Simulation summary

Fe<sub>3</sub>Ge in Pm-3m, No. 221, (111) facet, 8.3-Å-thick slab by GGA-PBEsol -> total magnetic moment per atom 1.67 μB per atom
Mg4Ge2SnSiN8 in P1 by MACE-MPA-0 (machine-learned potential) -> average volume per atom 12.4 Å³/atom
CuSi<sub>2</sub>P<sub>3</sub> in P3m1, No. 156, neutral copper vacancy (V<sub>Cu</sub>), 24-atom supercell by GGA-PBE -> mean radial displacement of the defect's first coordination shell (positive outward) -0.214 angstrom, maximum host-atom displacement 0.274 angstrom
PbSiGe<sub>2</sub> in I-42d, No. 122 by r²SCAN -> theoretical band gap 0.00 eV